Formula; Symmetry; System; Theory; Result
Y3CTe(1 0 0) slab; Cmcm; t_film = 7.6 Å; PET-MAD-S 1.6 (machine-learned potential); E_surf 1.24 J/m^2
Sr4Ca3Zn2; C2/m; (010) surface, 8.5 Å film; r²SCAN; calculated band gap 0.00 eV